First-principles data

MoSSe (P6_3mc), -0.8% axial strain in the [1-100] direction | PBE+D3(BJ) (remark: doubtful) | average electron effective mass 0.53 m₀
Ga6Se5S, 2D sheet | LDA | average electron effective mass 0.16 m₀
LiBeAs (P4/nmm), -1% axial strain in the [100] direction | PBE | average electron effective mass 0.30 m₀
Pb4STe3 (Pm) | PBEsol (remark: doubtful) | average electron effective mass 0.21 m₀
SnGeSiO6 (Cc) | r2SCAN | average electron effective mass 0.40 m₀
SnSi2O6 (C2), pressurized to 4 GPa | AM05 | average electron effective mass 0.62 m₀
K2CuCl4 (P4/mmm), at the lattice parameters of K2PdCl4 | r2SCAN (remark: doubtful) | average electron effective mass 1.56 m₀
InGaAlP3 (Imm2), +1.5% (001) biaxial strain | LDA | average electron effective mass 0.11 m₀
zirconium(IV) sulfide (ZrS2) (Pca2_1) | RPBE | average electron effective mass 0.82 m₀
Cd3SSe2 (R3), under biaxial strain of +3% in the (0001) plane, other dimensions fixed | PBEsol | average electron effective mass 0.06 m₀
ordered W0.75Mo0.25Se2 (Imm2) | LDA (remark: doubtful) | average electron effective mass 0.49 m₀
ZrSSe, 2D sheet, +2% in-plane biaxial strain | PBEsol | average electron effective mass 0.47 m₀